## rhombohedral BaTiO3 in R3m, interstitial Pt
DD-RSH-CAM results
remark: a lower state may be missing; spin-orbit coupling matters here, and is left out; less sure for a partly filled d or f shell; this method missed its lab check
transition level above valence band (+4/+3): 1.11 eV
transition level below conduction band (+4/+3): 4.08 eV
transition level above valence band (+3/+2): 1.37 eV
transition level below conduction band (+3/+2): 3.82 eV
transition level above valence band (+2/+1): 3.89 eV
transition level below conduction band (+2/+1): 1.30 eV

## anatase titanium(IV) oxide, Mn_Ti, charge 0, spin 3/2, about D2d symmetry, nucleus: O with 1 Mn at 1.90 Å and 2 Ti at 1.93 to 1.99 Å, 1.9 Å from the atom with the most spin, mean of 4 alike
DD-PBE0 on HSE06 geometries results
isotropic ¹⁷O hyperfine coupling a: 0.26 MHz
axial ¹⁷O hyperfine coupling b (A∥ = a + 2b): 2.58 MHz
quadrupole coupling eQVzz/h of ¹⁷O: -3.79 MHz
net spin on the atom (in its Voronoi cell): 0.018 electrons

## amorphous SiO2 with 1.4 free OH per nm², ligand transfer O* + SOBr2 → O-SOBr* + Br*, which hands Br to a top Si atom (originally bonded to 4 O), 1.45 nm² cell
transition-state theory on HSE06-D3(BJ)//r²SCAN+rVV10 results
remark: not checked against measurements; a lower path may exist; one patch of a glass that a learned potential made; the barrier may be largely the molecule's release from another site; the site is in a strained three-membered ring; the surface is metastable, as it has a lower form
log10 of the rate of crossing the barrier in s⁻¹ (from the gas at 1 Torr, per free site, 150 °C): -13.0
log10 of the rate of crossing the barrier in s⁻¹ (from the gas at 1 Torr, per free site, 250 °C): -10.5
log10 of the rate of crossing the barrier in s⁻¹ (from the gas at 1 Torr, per free site, 350 °C): -8.9
log10 of the rate constant of crossing the barrier in s⁻¹ (from the adsorbed state, 150 °C): -9.6
log10 of the rate constant of crossing the barrier in s⁻¹ (from the adsorbed state, 250 °C): -5.3
log10 of the rate constant of crossing the barrier in s⁻¹ (from the adsorbed state, 350 °C): -2.3

## α-Al2O3(0001) (hydroxylated, bridging OH: 15.3 nm⁻²), band of the bend of OH bonded to two Al and Ru (mixed with the bend of OH bonded to two Al; the 3rd highest in wavenumber of 3 such; 2 modes per cell) at the reacting site after the step O-H* + RuCp2 → O-Ru(C5H5)* + CpH, A_cell = 1.4 nm²
DFT (PBEsol) results
remark: not checked against measurements; the product may have lower forms
infrared intensity (per cell, field normal to the surface): 40 km/mol

## gaseous SnCl3(NHMe), name: trichloro(methylamido)tin
CCSD(T)//ωB97X-D3(BJ) results
remark: not checked against measurements
vertical ionization energy: 9.80 eV
vertical electron affinity: 0.55 eV
adiabatic electron affinity: 1.94 eV
anion vertical detachment energy: 3.42 eV

## H3O⁺-mediated Si–O bond hydrolysis in Si(OH)2F–OSi(OH)3 (SiO2 cluster model) in aqueous solution, associative pathway, 2 additional explicit waters, etchant concentration 1 mol/L
PBE0-D3(BJ)/SMD//B3LYP-D4 results
remark: this method missed its lab check; the change with temperature is unreliable; probably too high, as the hydronium must stay beside the bond
log10 of the Eyring rate per bond in s⁻¹ (80 °C, 1 mol/L of etchant): -1.3
log10 of the Eyring rate per bond in s⁻¹ (160 °C, 1 mol/L of etchant): -0.6

## wurtzite aluminium nitride, Sc_Al–Be_Al pair, charge +1, spin 1, about C1 symmetry, nucleus: Al with 4 N at 1.87 to 1.89 Å, 1.89 Å from the atom with the most spin
hybrid DFT (HSE06) results
quadrupole coupling eQVzz/h of ²⁷Al: 4.75 MHz
field-gradient asymmetry η: 0.26
net spin on the atom (in its Voronoi cell): -0.002 electrons
net s spin on the atom (in its PAW sphere): -0.003 electrons
net p spin on the atom (in its PAW sphere): -0.005 electrons
net d spin on the atom (in its PAW sphere): 0.004 electrons

## alpha-quartz germanium(IV) oxide in P3121, V_Ge, overall spin moment 1 μB when the defect charge is -3, 0 μB when it is -4
HISS results
remark: one charge is never the lowest (negative U); an unsure charge correction; one vibration describes it poorly; such barriers missed their lab check, and real ones can be far lower
classical capture barrier from the configuration-coordinate curves (electron capture at charge -3): 0.03 eV
Marcus capture barrier (electron capture at charge -3): 0.01 eV
Marcus capture barrier (hole capture at charge -4): 0.99 eV

## tantalum(III) nitride (TaN) in Fm-3m, unsupported (110) film with a thickness of 0.47 nm, made, 3-atomic-layer-thick film
RPBE on rescaled r²SCAN geometries results
remark: functionals differ widely on its moments
largest atomic magnetic moment: 0.00 μB

## non-crystalline InGaZnO4, O vacancy with one H 2.9 Å away (charge 0; as H on metal; the missing O was bonded to 3 In and 1 Ga; the metals nearest to the vacant site are In at 1.8 Å, In at 2.2 Å, Ga at 2.2 Å, In at 3.4 Å and In at 3.6 Å)
LAK on r²SCAN geometries results
remark: not checked against measurements; a learned potential made the glass; it may ionize in a larger cell; this form is never the stable one in HSE06
standard deviation of the whole ESR pattern from In, Ga and H hyperfine splittings: 235.7 mT
standard deviation of the whole ESR pattern from In, Ga and H hyperfine splittings (without the nucleus that adds most): 143.2 mT
participation ratio of the spin (as a share of a cell of about 170 atoms): 0.063

## gas-phase reaction SnCl2 + CH3CH2OH → Sn(CH3CH2O)Cl + HCl
collision-limit rate theory on r²SCAN-D4//ωB97X-D3(BJ) results
remark: the same calculation in ωB97M-V missed its lab check on rates; no saddle was found, and the real rate may be far lower
log10 of an upper bound on the rate constant in cm³ molecule⁻¹ s⁻¹ (100 °C, high-pressure limit): -17.0
log10 of an upper bound on the rate constant in cm³ molecule⁻¹ s⁻¹ (200 °C, high-pressure limit): -15.6
log10 of an upper bound on the rate constant in cm³ molecule⁻¹ s⁻¹ (300 °C, high-pressure limit): -14.7
log10 of an upper bound on the rate constant in cm³ molecule⁻¹ s⁻¹ (400 °C, high-pressure limit): -14.0

## amorphous gallium zinc oxide with an atomic Ga:Zn ratio of 5:1, O atom (of a hydroxyl; neighbours Ga at 1.90 Å (which has 4 O), Ga at 1.90 Å (4 O); H at 0.969 Å; 0.97 Å from the defect) at interstitial H (charge +1; as a hydroxyl; nearest metals Ga at 2.5 Å, Ga at 2.5 Å, Ga at 2.8 Å, Zn at 3.1 Å and Zn at 3.3 Å)
DFT (r2SCAN) results
remark: such values missed their lab check; a learned potential made the glass
quadrupole coupling C_Q of ¹⁷O: 7.59 MHz
field-gradient asymmetry η: 0.69